{"compound": "shorted MIM structure with TiC(001) plates and a (001)-oriented P4mm KNbO3 insulator", "system": "17 cation planes thick, ending in KO, rock-salt TiC strained to fit the film, abrupt single-domain model, planes counted from the interface that the polarization points away from", "method": "r2SCAN+rVV10", "remark": "not checked against measurements; the electrode is strained by up to 8.1%", "out-of-plane polar cation–anion displacement δ_z in cation plane 13 [Å]": 0.03, "out-of-plane polar cation–anion displacement δ_z in cation plane 14 [Å]": 0.05, "out-of-plane polar cation–anion displacement δ_z in cation plane 15 [Å]": 0.01, "out-of-plane polar cation–anion displacement δ_z in cation plane 16 [Å]": 0.04, "out-of-plane polar cation–anion displacement δ_z in cation plane 17 [Å]": -0.14}
{"compound": "short-circuited Pt/PbTiO3/Pt heterostructure (tetragonal P4mm film, all layers (001)-oriented)", "system": "17 cation planes thick, ending in TiO2, fcc Pt strained to fit the film, abrupt single-domain model, with Zr in place of all the outermost cations at its top interface, polarized toward the top interface, planes counted from the interface that the polarization points away from", "method": "r2SCAN+rVV10", "remark": "not checked against measurements", "out-of-plane polar cation–anion displacement δ_z in cation plane 13 [Å]": 0.38, "out-of-plane polar cation–anion displacement δ_z in cation plane 14 [Å]": 0.55, "out-of-plane polar cation–anion displacement δ_z in cation plane 15 [Å]": 0.38, "out-of-plane polar cation–anion displacement δ_z in cation plane 16 [Å]": 0.55, "out-of-plane polar cation–anion displacement δ_z in cation plane 17 [Å]": 0.69}
{"compound": "P4mm PbTiO3(001) ferroelectric capacitor with SrO-terminated SrRuO3(001) top and bottom electrodes in short circuit", "system": "17 cation planes thick, ending in TiO2, cubic perovskite SrRuO3 strained to fit the film, abrupt single-domain model, with Al in place of all the outermost cations at its top interface, polarized toward the top interface, reached by spontaneous reversal from the opposite polarity, planes counted from the interface that the polarization points away from", "method": "r2SCAN+rVV10", "remark": "not checked against measurements", "out-of-plane polar cation–anion displacement δ_z in cation plane 13 [Å]": 0.29, "out-of-plane polar cation–anion displacement δ_z in cation plane 14 [Å]": 0.37, "out-of-plane polar cation–anion displacement δ_z in cation plane 15 [Å]": 0.29, "out-of-plane polar cation–anion displacement δ_z in cation plane 16 [Å]": 0.33, "out-of-plane polar cation–anion displacement δ_z in cation plane 17 [Å]": 0.04}
{"compound": "a shorted capacitor of tetragonal (P4mm) BaTiO3 (001) between Pt(001) electrodes", "system": "17 cation planes thick, ending in TiO2, at -2% biaxial strain, fcc Pt strained to fit the film, abrupt single-domain model, planes counted from the interface that the polarization points away from", "method": "r2SCAN+rVV10", "remark": "not checked against measurements", "out-of-plane polar cation–anion displacement δ_z in cation plane 13 [Å]": 0.17, "out-of-plane polar cation–anion displacement δ_z in cation plane 14 [Å]": 0.15, "out-of-plane polar cation–anion displacement δ_z in cation plane 15 [Å]": 0.17, "out-of-plane polar cation–anion displacement δ_z in cation plane 16 [Å]": 0.12, "out-of-plane polar cation–anion displacement δ_z in cation plane 17 [Å]": 0.20}
{"compound": "short-circuited Ir/PbTiO3/Ir heterostructure (tetragonal P4mm film, all layers (001)-oriented)", "system": "17 cation planes thick, ending in TiO2, fcc Ir strained to fit the film, abrupt single-domain model, planes counted from the interface that the polarization points away from", "method": "r2SCAN+rVV10", "remark": "not checked against measurements", "out-of-plane polar cation–anion displacement δ_z in cation plane 13 [Å]": 0.27, "out-of-plane polar cation–anion displacement δ_z in cation plane 14 [Å]": 0.33, "out-of-plane polar cation–anion displacement δ_z in cation plane 15 [Å]": 0.24, "out-of-plane polar cation–anion displacement δ_z in cation plane 16 [Å]": 0.25, "out-of-plane polar cation–anion displacement δ_z in cation plane 17 [Å]": 0.24}
{"compound": "P4mm BaTiO3(001) ferroelectric capacitor with SrO-terminated SrIrO3(001) top and bottom electrodes in short circuit", "system": "17 cation planes thick, ending in TiO2, cubic perovskite SrIrO3 strained to fit the film, abrupt single-domain model, planes counted from the interface that the polarization points away from", "method": "r2SCAN+rVV10", "remark": "not checked against measurements", "out-of-plane polar cation–anion displacement δ_z in cation plane 13 [Å]": 0.10, "out-of-plane polar cation–anion displacement δ_z in cation plane 14 [Å]": 0.08, "out-of-plane polar cation–anion displacement δ_z in cation plane 15 [Å]": 0.10, "out-of-plane polar cation–anion displacement δ_z in cation plane 16 [Å]": 0.09, "out-of-plane polar cation–anion displacement δ_z in cation plane 17 [Å]": 0.08}
{"compound": "a shorted capacitor of tetragonal (P4mm) KNbO3 (001) between VN(001) electrodes", "system": "17 cation planes thick, ending in KO, rock-salt VN strained to fit the film, abrupt single-domain model, polarity named as it started, planes counted from the interface that the polarization points away from", "method": "r2SCAN+rVV10", "remark": "not checked against measurements; the film lost most of its polarization as it relaxed", "out-of-plane polar cation–anion displacement δ_z in cation plane 13 [Å]": -0.10, "out-of-plane polar cation–anion displacement δ_z in cation plane 14 [Å]": -0.18, "out-of-plane polar cation–anion displacement δ_z in cation plane 15 [Å]": -0.16, "out-of-plane polar cation–anion displacement δ_z in cation plane 16 [Å]": -0.25, "out-of-plane polar cation–anion displacement δ_z in cation plane 17 [Å]": -0.50}
{"compound": "a shorted capacitor of tetragonal (P4mm) BaTiO3 (001) between RuO2-ended SrRuO3(001) electrodes", "system": "21 cation planes thick, ending in BaO, cubic perovskite SrRuO3 strained to fit the film, abrupt single-domain model, planes counted from the interface that the polarization points away from", "method": "r2SCAN+rVV10", "remark": "not checked against measurements", "out-of-plane polar cation–anion displacement δ_z in cation plane 13 [Å]": 0.08, "out-of-plane polar cation–anion displacement δ_z in cation plane 14 [Å]": 0.10, "out-of-plane polar cation–anion displacement δ_z in cation plane 15 [Å]": 0.08, "out-of-plane polar cation–anion displacement δ_z in cation plane 16 [Å]": 0.10, "out-of-plane polar cation–anion displacement δ_z in cation plane 17 [Å]": 0.08, "out-of-plane polar cation–anion displacement δ_z in cation plane 18 [Å]": 0.10}
{"compound": "a shorted capacitor of tetragonal (P4mm) PbTiO3 (001) between Pd(001) electrodes", "system": "17 cation planes thick, ending in TiO2, fcc Pd strained to fit the film, abrupt single-domain model, planes counted from the interface that the polarization points away from", "method": "r2SCAN+rVV10", "remark": "not checked against measurements", "out-of-plane polar cation–anion displacement δ_z in cation plane 13 [Å]": 0.28, "out-of-plane polar cation–anion displacement δ_z in cation plane 14 [Å]": 0.35, "out-of-plane polar cation–anion displacement δ_z in cation plane 15 [Å]": 0.28, "out-of-plane polar cation–anion displacement δ_z in cation plane 16 [Å]": 0.33, "out-of-plane polar cation–anion displacement δ_z in cation plane 17 [Å]": 0.29}
{"compound": "short-circuited Al(111)/wurtzite Al0.67Sc0.33N(0001)/Al(111) capacitor", "system": "16 cation layers thick, ordered alloy with zigzag minority-cation chains, fcc Al strained to match the film, abrupt interfaces, single domain, layers numbered from the interface the polarization points away from", "method": "r2SCAN+rVV10", "remark": "not checked against measurements; an electrode reconstructed", "out-of-plane polar cation–anion displacement δ_z in cation plane 13 [Å]": 0.51, "out-of-plane polar cation–anion displacement δ_z in cation plane 14 [Å]": 0.50, "out-of-plane polar cation–anion displacement δ_z in cation plane 15 [Å]": 0.50, "out-of-plane polar cation–anion displacement δ_z in cation plane 16 [Å]": 0.55}
{"compound": "shorted MIM structure with TiN(001) plates and a (001)-oriented P4mm PbTiO3 insulator", "system": "17 cation planes thick, ending in TiO2, rock-salt TiN strained to fit the film, abrupt single-domain model, planes counted from the interface that the polarization points away from", "method": "r2SCAN+rVV10", "remark": "not checked against measurements; the electrode is strained by up to 8.1%", "out-of-plane polar cation–anion displacement δ_z in cation plane 13 [Å]": 0.24, "out-of-plane polar cation–anion displacement δ_z in cation plane 14 [Å]": 0.27, "out-of-plane polar cation–anion displacement δ_z in cation plane 15 [Å]": 0.18, "out-of-plane polar cation–anion displacement δ_z in cation plane 16 [Å]": 0.18, "out-of-plane polar cation–anion displacement δ_z in cation plane 17 [Å]": 0.07}
{"compound": "shorted MIM structure with TiN(001) plates and a (001)-oriented P4mm BaTiO3 insulator", "system": "16 cation planes thick, ending in TiO2 below and BaO above, rock-salt TiN strained to fit the film, abrupt single-domain model, polarized away from the top interface, planes counted from the interface that the polarization points away from", "method": "r2SCAN+rVV10", "remark": "not checked against measurements; the electrode is strained by up to 6.1%", "out-of-plane polar cation–anion displacement δ_z in cation plane 13 [Å]": 0.07, "out-of-plane polar cation–anion displacement δ_z in cation plane 14 [Å]": 0.06, "out-of-plane polar cation–anion displacement δ_z in cation plane 15 [Å]": 0.04, "out-of-plane polar cation–anion displacement δ_z in cation plane 16 [Å]": -0.02}